First-principles data

crystal  symmetry  case  functional  remark  energy per atom referenced to the Pmmm structure [meV per atom]
PbCsI2Br  Pmmm, no. 47  initially P21/m  WC  doubtful: it includes the strain energy of another functional's geometry  -0.23